[harmonic transition-state theory on r²SCAN+rVV10//rev-vdW-DF2] the reaction COOH* → CO2* + H* on Ru(10-15) precovered with 8.9 CO per nm², 1.35 nm² cell (remark: the same calculation in rev-vdW-DF2 missed its lab check on clean surfaces' barriers; the layer rearranges into a higher form than its reference, and a lower one may exist; the search may have missed a lower arrangement of the layer): base-10 logarithm of the forward reaction rate constant in s⁻¹ at 200 °C = 5.2, base-10 logarithm of the forward reaction rate constant in s⁻¹ at 300 °C = 6.5, base-10 logarithm of the forward reaction rate constant in s⁻¹ at 400 °C = 7.4, log10 of the reverse reaction rate per site in s⁻¹ at unit coverages and 300 °C = 3.7
[harmonic transition-state theory on RPBE//rev-vdW-DF2] Ir(111) surface step CH3CH2OH(a) → CH3CHOH(a) + H(a) (1.9 MeCp/nm² preadsorbed), 1.61 nm² cell (remark: the reactant is unbound in this method, so this means little): base-10 logarithm of the forward reaction rate constant in s⁻¹ at 200 °C = 6.5, base-10 logarithm of the forward reaction rate constant in s⁻¹ at 300 °C = 7.6, base-10 logarithm of the forward reaction rate constant in s⁻¹ at 400 °C = 8.3
[harmonic transition-state theory on optB88-vdW//rev-vdW-DF2] the reaction Rh(C2H4)2(acac)* + O* → Rh(CH3C(O)CHC(CH2)O)(C2H4)2* + OH* on Rh(211) precovered with 7.9 O per nm², 1.78 nm² cell, acac: acetylacetonate (remark: the same calculation in rev-vdW-DF2 missed its lab check on clean surfaces' barriers; the surface itself rearranges; the layer rearranges into a higher form than its reference, and a lower one may exist; the barrier may be too high, as the path starts above the reactants' lowest state; may be too fast, as any rise to the separated fragments isn't counted): log10 of the forward rate constant in s⁻¹ at 200 °C, per site at unit coverages = -4.6, log10 of the forward rate constant in s⁻¹ at 300 °C, per site at unit coverages = -1.8, log10 of the forward rate constant in s⁻¹ at 400 °C, per site at unit coverages = 0.2